Task: estimate the DFT (LDA) result for NbZr₂CrN₄ [I4̄m2] (spin polarisation off) (remark: doubtful: it includes the strain energy of another functional's geometry).
Answer: energy relative to the FM-initialized state 423.6 meV per Cr atom